Computed values

Crystal & Symmetry & Functional & Magnetic moment per atom [Bohr magnetons per atom] \\
\hline
ordered GeSe$_{0.5}$S$_{0.5}$ & Pmc2$_{1}$, orthorhombic & r²SCAN+D4 & 0.00 \\
Ca$_{3}$Bi$_{4}$ & Cmcm, orthorhombic & r2SCAN & 0.00 \\
ordered Mg$_{0.2}$Cd$_{0.8}$Te & P3m1, trigonal & r²SCAN+rVV10 & 0.00 \\
diantimony triselenide & P-31m, trigonal & r2SCAN & 0.00 \\